Computed values

HfTi₂ (P6/mmm, No. 191), (101̄1) surface | r²SCAN (remark: on (10−11), next to Hf and Ti) | activation barrier Ea for H₂O(ads) dissociation calculated with the r2SCAN functional 0.25 eV | E_ads(dissociated H₂O, adjacent fragments, r2SCAN) -3.25 eV | r²SCAN transition state energy for dissociative chemisorption of H₂O -0.76 eV
marcasite-type RuN₂, (101) surface | r²SCAN (remark: on (101), O next to Ru, H to N and Ru) | activation barrier Ea for H₂O(ads) dissociation calculated with the r2SCAN functional 0.76 eV | H₂O dissociation barrier starting from the gas-phase molecule at the r2SCAN level 0.05 eV | r²SCAN transition state energy for dissociative chemisorption of H₂O 0.05 eV
Ta₃Al (Pm3̄n, No. 223), (100) surface | r²SCAN (remark: on (100), next to Ta) | activation barrier Ea for H₂O(ads) dissociation calculated with the r2SCAN functional 0.25 eV | r²SCAN transition state energy for dissociative chemisorption of H₂O -0.77 eV | E_ads(dissociated H₂O, adjacent fragments, r2SCAN) -3.02 eV
α-Gd, (0001) surface | r²SCAN (remark: on (0001)) | activation barrier Ea for H₂O(ads) dissociation calculated with the r2SCAN functional 0.13 eV | E_ads(dissociated H₂O, adjacent fragments, r2SCAN) -3.38 eV | r²SCAN transition state energy for dissociative chemisorption of H₂O -0.51 eV
Ta₂Ni₃Si (P6₃/mmc, No. 194), (0001) surface | r²SCAN (remark: on the Ta side of (0001), next to Ta) | activation barrier Ea for H₂O(ads) dissociation calculated with the r2SCAN functional 0.49 eV | r²SCAN transition state energy for dissociative chemisorption of H₂O -0.612 eV | E_ads(dissociated H₂O, adjacent fragments, r2SCAN) -2.16 eV
MgZr₃ (Pm3̄m, No. 221), (100) surface | r²SCAN (remark: on the Zr side of (100), next to Zr) | activation barrier Ea for H₂O(ads) dissociation calculated with the r2SCAN functional 0.13 eV | E_ads(dissociated H₂O, adjacent fragments, r2SCAN) -3.08 eV | r²SCAN transition state energy for dissociative chemisorption of H₂O -0.721 eV
Ti₂Ta₃W (P1̄, No. 2), (011̄) surface | r²SCAN (remark: on (01−1), O next to Ta and Ti, H to Ta, Ti and W) | activation barrier Ea for H₂O(ads) dissociation calculated with the r2SCAN functional 0.18 eV | E_ads(dissociated H₂O, adjacent fragments, r2SCAN) -3.27 eV | r²SCAN transition state energy for dissociative chemisorption of H₂O -0.678 eV
AuCu3-type USn₃, (111) surface | r²SCAN (remark: on (111), O next to U, H to Sn and U) | activation barrier Ea for H₂O(ads) dissociation calculated with the r2SCAN functional 0.84 eV | H₂O dissociation barrier starting from the gas-phase molecule at the r2SCAN level 0.05 eV | r²SCAN transition state energy for dissociative chemisorption of H₂O 0.048 eV
Zr3Sb (I-4), (110) surface | r²SCAN (remark: on (110), next to Zr) | activation barrier Ea for H₂O(ads) dissociation calculated with the r2SCAN functional 0.14 eV | E_ads(dissociated H₂O, adjacent fragments, r2SCAN) -3.62 eV | r²SCAN transition state energy for dissociative chemisorption of H₂O -0.824 eV
Ni2HfSi (P63/mmc), (0001) surface | r²SCAN (remark: on the Hf side of (0001), nearest to Hf and Ni) | activation barrier Ea for H₂O(ads) dissociation calculated with the r2SCAN functional 0.16 eV | E_ads(dissociated H₂O, adjacent fragments, r2SCAN) -2.75 eV | r²SCAN transition state energy for dissociative chemisorption of H₂O -0.939 eV
NpSc₅Ru₆ (Cmmm, No. 65), (010) surface | r²SCAN (remark: on (010), O next to Sc, H to Ru and Sc) | activation barrier Ea for H₂O(ads) dissociation calculated with the r2SCAN functional 0.18 eV | r²SCAN transition state energy for dissociative chemisorption of H₂O -0.732 eV
ZrTi₇N₈ (Fm3̄m, No. 225), (100) surface | r²SCAN (remark: on the TiN side of (100), O next to Ti, H to N and Ti) | activation barrier Ea for H₂O(ads) dissociation calculated with the r2SCAN functional 0.25 eV | r²SCAN transition state energy for dissociative chemisorption of H₂O -0.38 eV
La4GeAsTe2 (P2/m), (10-1) surface | r²SCAN (remark: on the La2GeTe side of (10−1), O next to La, H to Ge and La) | activation barrier Ea for H₂O(ads) dissociation calculated with the r2SCAN functional 0.49 eV | E_ads(dissociated H₂O, adjacent fragments, r2SCAN) -1.20 eV | r²SCAN transition state energy for dissociative chemisorption of H₂O -0.334 eV
LiRu2B2 (P4/mbm), (100) surface | r²SCAN (remark: on (100), O next to Li and Ru, H to Ru) | activation barrier Ea for H₂O(ads) dissociation calculated with the r2SCAN functional 0.76 eV | E_ads(dissociated H₂O, adjacent fragments, r2SCAN) -1.24 eV | r²SCAN transition state energy for dissociative chemisorption of H₂O -0.096 eV
Y₂Ta₃Ge₄ (P2₁/c, No. 14), (100) surface | r²SCAN (remark: on (100), O next to Ta and Y, H to Ge and Ta) | activation barrier Ea for H₂O(ads) dissociation calculated with the r2SCAN functional 0.29 eV | r²SCAN transition state energy for dissociative chemisorption of H₂O -0.727 eV
tetragonal PdS, (121) surface | r²SCAN (remark: on (121), O next to Pd, H to S) | activation barrier Ea for H₂O(ads) dissociation calculated with the r2SCAN functional 0.96 eV | E_ads(dissociated H₂O, adjacent fragments, r2SCAN) -0.37 eV | r²SCAN transition state energy for dissociative chemisorption of H₂O -0.009 eV